Calculated properties

| Crystal | Symmetry | Case | Method | Remark | Hf-177 isotropic HFCC [MHz] | Dipolar ¹⁷⁷Hf hyperfine coupling constant T (A∥ = a_iso + 2T) [MHz] |
|---|---|---|---|---|---|---|
| monoclinic HfO2 | P21/c | C_O-Nb_Hf complex, charge -2, spin 1/2, on the O site with 4 Hf at a mean 2.20 Å, about C1 symmetry, nucleus: Hf with 7 O at 2.05 to 2.27 Å, 3.43 Å from the atom with the most spin | HSE06 | hardly checked against measurements for such a metal; the isotropic part lacks core polarization | 9.90 | -0.22 |